Simulation summary

| Compound | System | Method | Remark | Result |
|---|---|---|---|---|
| amorphous SiO2 with 4.1 OH per nm² | band of the scissor of CH2 bonded to C and N (mixed with the antisymmetric deformation of CH3 bonded to N; the higher in wavenumber of 2 such; one mode per cell) at the reacting site before the step O-H* + O-Hf(NEtMe)3* → (O)2Hf(NEtMe)2* + HNEtMe (earlier: Hf(NEtMe)4 binds at O-H and loses NEtMe as HNEtMe), 1.5 nm² cell | r2SCAN+rVV10 | such values missed their lab check in r2SCAN+rVV10; one small patch, and a learned potential made the glass | vibrational frequency in the harmonic approximation 1510 cm⁻¹; harmonic frequency of the deuterated isotopologue (D replacing H) 1104 cm⁻¹ |
| amorphous InGaZnO4 (cooled at 3 K/ps) | O atom (bonded to 1 In, 1 Ga and 1 Zn; 3.88 Å from the defect) at an O vacancy (charge 0; the missing O was bonded to 2 In and 1 Zn; nearest metals Zn at 1.6 Å, In at 1.9 Å, In at 1.9 Å, Ga at 3.3 Å and Zn at 3.6 Å) | HSE06 on r2SCAN geometries | such values missed their lab check; a learned potential made the glass | electric quadrupole coupling constant C_Q of the O-17 nucleus 3.34 MHz |
| SiI4/H(1 ML, fcc)/Ru(0001) | coverage 0.99 × 10¹⁴ cm⁻², molecular state | r2SCAN+rVV10 | at best metastable, as a reacted form is lower in r2SCAN+rVV10 | substrate deformation energy E_def,sub 0.00 eV; deformation energy of the adsorbate 0.00 eV; interaction energy between the deformed adsorbate and the deformed surface -0.67 eV; nonlocal correlation contribution to the adsorption energy (dispersion) -0.55 eV; change in zero-point energy upon adsorption 0.00 eV; highest normal-mode wavenumber of the adsorbate in the harmonic approximation 407 cm⁻¹ |